## YMg3Zn8 [P3m1]
r2SCAN results
mean Bader effective charge QB of Y: 1.48 e
mean Bader effective charge QB of Mg: 1.53 e
mean Bader effective charge QB of Zn: -0.76 e

## Tl3BSeS2 [P21/m]
r2SCAN+rVV10 results
mean Bader effective charge QB of Tl: 0.57 e
mean Bader effective charge QB of B: 1.48 e
mean Bader effective charge QB of Se: -0.84 e
mean Bader effective charge QB of S: -1.18 e

## ScIrPtIn [I-4m2]
r2SCAN results
mean Bader effective charge QB of Sc: 1.65 e
mean Bader effective charge QB of Ir: -1.18 e
mean Bader effective charge QB of Pt: -1.14 e
mean Bader effective charge QB of In: 0.67 e

## HgAsS2 [C2, No. 5]
r2SCAN+rVV10 results
mean Bader effective charge QB of Hg: 0.58 e
mean Bader effective charge QB of As: 0.58 e
mean Bader effective charge QB of S: -0.58 e

## Y4MgSe7 [Cm, No. 8]
r2SCAN+rVV10 results
mean Bader effective charge QB of Y: 1.97 e
mean Bader effective charge QB of Mg: 1.69 e
mean Bader effective charge QB of Se: -1.36 e

## K2LiPt2O6 [C2/m, No. 12]
r2SCAN results
mean Bader effective charge QB of K: 0.86 e
mean Bader effective charge QB of Li: 0.91 e
mean Bader effective charge QB of Pt: 1.65 e
mean Bader effective charge QB of O: -0.99 e

## CaAu3InAl [C2/c]
r2SCAN results
mean Bader effective charge QB of Ca: 1.45 e
mean Bader effective charge QB of Au: -1.30 e
mean Bader effective charge QB of In: 0.56 e
mean Bader effective charge QB of Al: 1.89 e

## C3H5N9O4 [P21/m, No. 11]
r2SCAN+rVV10 results
mean Bader effective charge QB of C: 1.63 e
mean Bader effective charge QB of H: 0.58 e
mean Bader effective charge QB of O: -0.70 e
mean Bader effective charge QB of N: -0.55 e

## ordered SrSe0.25S0.75 [C2/m, No. 12]
r2SCAN+rVV10 results
mean Bader effective charge QB of Sr: 1.52 e
mean Bader effective charge QB of Se: -1.49 e
mean Bader effective charge QB of S: -1.53 e

## YAu6In [C2/m, No. 12]
r2SCAN results
mean Bader effective charge QB of Y: 1.85 e
mean Bader effective charge QB of Au: -0.45 e
mean Bader effective charge QB of In: 0.87 e

## CuAsO3 [Pmma]
r2SCAN+rVV10 results
mean Bader effective charge QB of Cu: 1.17 e
mean Bader effective charge QB of As: 2.37 e
mean Bader effective charge QB of O: -1.18 e

## TaFe4Ni15 [P4/mmm, No. 123]
r2SCAN results
mean Bader effective charge QB of Ta: 1.35 e
mean Bader effective charge QB of Fe: 0.53 e
mean Bader effective charge QB of Ni: -0.23 e

## LiSnF3 [R3m, No. 160]
r2SCAN results
mean Bader effective charge QB of Li: 0.92 e
mean Bader effective charge QB of Sn: 1.59 e
mean Bader effective charge QB of F: -0.84 e

## La2Zn2Sn [P4/mbm, No. 127]
r2SCAN results
mean Bader effective charge QB of La: 1.20 e
mean Bader effective charge QB of Zn: -0.70 e
mean Bader effective charge QB of Sn: -1.01 e

## V3Pd2 [I4/mmm, No. 139]
r2SCAN results
mean Bader effective charge QB of V: 0.44 e
mean Bader effective charge QB of Pd: -0.65 e

## TiCuGe2 [P4/nmm, No. 129]
r2SCAN results
mean Bader effective charge QB of Ti: 1.35 e
mean Bader effective charge QB of Cu: -0.16 e
mean Bader effective charge QB of Ge: -0.59 e

## La3N2Br3 [Cmcm, No. 63]
r2SCAN+rVV10 results
mean Bader effective charge QB of La: 1.87 e
mean Bader effective charge QB of N: -1.67 e
mean Bader effective charge QB of Br: -0.75 e

## Y2Ni3ZnGa4 [P-4m2, No. 115]
r2SCAN results
mean Bader effective charge QB of Y: 1.74 e
mean Bader effective charge QB of Ni: -0.76 e
mean Bader effective charge QB of Zn: -0.16 e
mean Bader effective charge QB of Ga: -0.25 e

## Tb3Pt2Ga9 [Immm, No. 71]
r2SCAN results
mean Bader effective charge QB of Tb: 1.53 e
mean Bader effective charge QB of Pt: -1.43 e
mean Bader effective charge QB of Ga: -0.19 e

## caesium germanium iodide [R3m, No. 160]
r2SCAN+rVV10 results
mean Bader effective charge QB of Cs: 0.85 e
mean Bader effective charge QB of Ge: 0.70 e
mean Bader effective charge QB of I: -0.52 e

## La3OsO8 [P-1, No. 2]
r2SCAN results
mean Bader effective charge QB of La: 2.18 e
mean Bader effective charge QB of Os: 2.75 e
mean Bader effective charge QB of O: -1.16 e

## Pt4Cu [R-3m, No. 166]
r2SCAN results
mean Bader effective charge QB of Pt: -0.09 e
mean Bader effective charge QB of Cu: 0.37 e

## CsNbSBr4 [C2, No. 5]
r2SCAN+rVV10 results
mean Bader effective charge QB of Cs: 0.86 e
mean Bader effective charge QB of Nb: 2.04 e
mean Bader effective charge QB of S: -0.68 e
mean Bader effective charge QB of Br: -0.55 e

## Tl2YNpCl8 [P2/m, No. 10]
r2SCAN+U results
mean Bader effective charge QB of Tl: 0.78 e
mean Bader effective charge QB of Y: 2.19 e
mean Bader effective charge QB of Np: 2.12 e
mean Bader effective charge QB of Cl: -0.74 e

## La3Ru2Sn7 [Cmmm, No. 65]
r2SCAN results
mean Bader effective charge QB of La: 1.46 e
mean Bader effective charge QB of Ru: -1.01 e
mean Bader effective charge QB of Sn: -0.34 e

## CaRh2Al8 [Pbam, No. 55]
r2SCAN results
mean Bader effective charge QB of Ca: 1.31 e
mean Bader effective charge QB of Rh: -4.73 e
mean Bader effective charge QB of Al: 1.02 e

## CaAl2(NH2)8 [Pc, No. 7]
r2SCAN+rVV10 results
mean Bader effective charge QB of Ca: 1.59 e
mean Bader effective charge QB of Al: 2.51 e
mean Bader effective charge QB of N: -1.55 e
mean Bader effective charge QB of H: 0.36 e

## ScZrRhZn [P4mm, No. 99]
r2SCAN results
mean Bader effective charge QB of Sc: 1.52 e
mean Bader effective charge QB of Zr: 1.38 e
mean Bader effective charge QB of Rh: -1.75 e
mean Bader effective charge QB of Zn: -1.15 e

## LaFe6Sn6 [P6/mmm]
r2SCAN results
mean Bader effective charge QB of La: 1.25 e
mean Bader effective charge QB of Fe: 0.05 e
mean Bader effective charge QB of Sn: -0.26 e

## YRuO4 [P21/c, No. 14]
r2SCAN results
mean Bader effective charge QB of Y: 2.28 e
mean Bader effective charge QB of Ru: 2.16 e
mean Bader effective charge QB of O: -1.11 e

## C18H10Ca2CuO14 [P-1, No. 2]
r2SCAN+rVV10 results
mean Bader effective charge QB of Ca: 1.69 e
mean Bader effective charge QB of Cu: 1.23 e
mean Bader effective charge QB of H: 0.31 e
mean Bader effective charge QB of C: 0.56 e
mean Bader effective charge QB of O: -1.27 e

## AgAlBr2Cl2 [P1]
r2SCAN+rVV10 results
mean Bader effective charge QB of Ag: 0.55 e
mean Bader effective charge QB of Al: 2.41 e
mean Bader effective charge QB of Br: -0.70 e
mean Bader effective charge QB of Cl: -0.77 e